compound & space group & case & functional & remark & lowest zone-center optical phonon frequency (negative if imaginary) [cm⁻¹] \\
\hline
TiWNbC3 & P3m1 & - & HISS & - & 107.0 \\
Pb$_2$Sn$_2$Se$_2$STe & Cm, no. 8 & +3% equibiaxial strain in (001) & r2SCAN & doubtful: the cells may differ in a second way, such as a distortion that only some of them made, so their differences needn't come from the stated change & -41.48 \\